| formula | space group | functional | result |
|---|---|---|---|
| Rh2LaCa | No. 123 | DFT (r2SCAN) | spectral reflectance R(λ) at 450 nm 44 %; spectral reflectance R(λ) at 550 nm 48 %; spectral reflectance R(λ) at 633 nm 54 %; spectral reflectance R(λ) at 650 nm 55 % |
| C13H9N5O5Zn | No. 15 | r2SCAN+rVV10 | V/N 9 A^3/atom |
| Ta3Bi2S6 | No. 193 | DFT (r2SCAN) | elastic tensor component C11 159 GPa; elastic tensor component C12 51.8 GPa; elastic tensor component C13 26.8 GPa; elastic tensor component C33 157 GPa; elastic tensor component C44 8.5 GPa |
| Cd2CuK3F9 | No. 12 | DFT (r2SCAN) | electron band mass 7.20 m_e |